DFT results

r2SCAN-D4/SMD//B3LYP-D4 with no outer waters predicts that the aqueous reaction [SnF$_2$(OH)$_3$(H$_2$O)]⁻ (OC-6, S = 0) → [SnF$_2$(OH)$_3$]⁻ (TBPY-5, S = 0) (water in the balanced reaction taken as liquid) (remark: not checked against measurements) has a standard Gibbs energy difference (products − reactants) at 25 °C of 4.6 kJ/mol. PBE0-D3(BJ)/SMD//B3LYP-D4 with no outer waters predicts that the aqueous conversion of [AsO(OH)3] (tetrahedral, singlet) to [As(OH)5] (trigonal bipyramidal, singlet) (balanced by liquid water) (remark: not checked against measurements) has a standard Gibbs energy difference (products − reactants) at 25 °C of 18.9 kJ/mol. ωB97M-V/SMD//B3LYP-D4 with no outer waters gives the aqueous conversion of [MoO2(C2H3O2)(C2H4O2)(OH)(H2O)] (distorted octahedral, singlet, ligand bound by 2 carboxyl O, protonated at carboxyl O) to [MoO2(C2H3O2)2] (octahedral, singlet, ligand bound by 4 carboxyl O) (balanced by liquid water; ligand, in any protonation state: acetate) (remark: not checked against measurements) a standard Gibbs energy difference (products − reactants) at 25 °C of 1.1 kJ/mol. LC-ωPBE-D3(BJ)/SMD//B3LYP-D4 with no outer waters gives the aqueous conversion of [Cu(CH4N2S)(H2O)3]⁺ (distorted tetrahedral, singlet, ligand bound by 1 S) to [Cu(CH4N2S)(H2O)]⁺ (linear, singlet, ligand bound by 1 S) (balanced by liquid water; ligand, in any protonation state: thiourea) (remark: not checked against measurements) a standard Gibbs energy difference (products − reactants) at 25 °C of -10.5 kJ/mol. PBE0-D3(BJ)/SMD//B3LYP-D4 with no outer waters gives the aqueous conversion of [RuF(OH)4(H2O)]²⁻ (octahedral, doublet) to [RuF(OH)4]²⁻ (square pyramidal, quartet) (water in the balanced reaction taken as liquid) (remark: not checked against measurements) a standard Gibbs energy difference (products − reactants) at 25 °C of 16.4 kJ/mol. PBE0-D3(BJ)/SMD//B3LYP-D4 with no outer waters gives the aqueous conversion of [Fe(C6H5O7)(H2O)3]⁻ (octahedral, quintet, ligand bound by 1 alcohol OH and 2 carboxyl O, protonated at coordinated alcohol O) to [Fe(C6H5O7)(H2O)4]⁻ (octahedral, quintet, ligand bound by 2 carboxyl O, protonated at alcohol O) (balanced by liquid water; ligand, in any protonation state: citrate) (remark: not checked against measurements) a standard Gibbs energy difference (products − reactants) at 25 °C of 42.6 kJ/mol. r2SCAN-D4/SMD//B3LYP-D4 with no outer waters gives the aqueous conversion of [Al(C5H8NO4)(OH)(H2O)4]⁺ (octahedral, singlet, ligand bound by 1 carboxyl O, protonated at amine N) to [Al(C5H8NO4)(OH)(H2O)3]⁺ (octahedral, singlet, ligand bound by 2 carboxyl O, protonated at amine N) (balanced by liquid water; ligand, in any protonation state: L-glutamate) (remark: not checked against measurements) a standard Gibbs energy difference (products − reactants) at 25 °C of 8.6 kJ/mol. ωB97M-V/SMD//B3LYP-D4 with no outer waters gives the aqueous conversion of [FeCl(H2O)5]⁺ (octahedral, quintet) to [FeCl(H2O)4]⁺ (trigonal bipyramidal, quintet) (water in the balanced reaction taken as liquid) (remark: not checked against measurements) a standard Gibbs energy difference (products − reactants) at 25 °C of 10.7 kJ/mol. LC-ωPBE-D3(BJ)/SMD//B3LYP-D4 with no outer waters gives the aqueous conversion of [Hg(NH3)(H2O)5]²⁺ (distorted octahedral, singlet) to [Hg(NH3)(H2O)3]²⁺ (seesaw, singlet) (water in the balanced reaction taken as liquid) (remark: not checked against measurements) a standard Gibbs energy difference (products − reactants) at 25 °C of -12.2 kJ/mol. LC-ωPBE-D3(BJ)/SMD//B3LYP-D4 with no outer waters gives the aqueous conversion of [CrF4(OH)(H2O)]²⁻ (octahedral, quartet) to [CrF4(OH)]²⁻ (square pyramidal, quartet) (balanced by liquid water) (remark: not checked against measurements) a standard Gibbs energy difference (products − reactants) at 25 °C of 17.7 kJ/mol. ωB97M-V/SMD//B3LYP-D4 with 12 explicit outer waters and a learned potential's vibrations predicts that the aqueous conversion of [Ce(SO4)(OH)(H2O)6] (square antiprismatic, doublet, ligand bound by 1 sulfuryl O) to [Ce(SO4)(OH)(H2O)4] (pentagonal bipyramidal, doublet, ligand bound by 2 sulfuryl O) (balanced by liquid water; ligand, in any protonation state: sulfate) (remark: not checked against measurements; unsure by about 10 kJ/mol) has a standard Gibbs energy difference (products − reactants) at 25 °C of 12.0 kJ/mol. r2SCAN-D4/SMD//B3LYP-D4 with no outer waters gives the aqueous conversion of [MnF(OH)(H2O)4] (octahedral, sextet) to [MnF(OH)(H2O)3] (trigonal bipyramidal, sextet) (water in the balanced reaction taken as liquid) (remark: not checked against measurements) a standard Gibbs energy difference (products − reactants) at 25 °C of -5.4 kJ/mol.